We ran r2SCAN+rVV10 on a pristine freestanding hexagonal SiO₂ bilayer with one CH₄ molecule on it (in its potential minimum located within the opening) and found that its mean in-plane outward displacement of the nearest Si atoms from the guest (pore widening) is 0.02 angstrom.
We ran r2SCAN+rVV10 on one Xe atom on free-standing graphene with a ten-atom hole (two fused rings) whose 8 rim atoms each carry one H (at the top of the permeation barrier) and found that its mean in-plane outward displacement of the nearest C atoms from the guest (pore widening) is 0.11 angstrom.